Computed values

Pb$_2$SbAsO$_4$I$_2$ in Amm2; MACE-MPA-0+D3(BJ) (machine-learned potential) (remark: doubtful: the cell and its end members may not have kept one structure); ΔH$_{mix}$ relative to PbSbO$_2$I (Cmcm) and PbAsO$_2$I (Cmcm) 8.815 meV per atom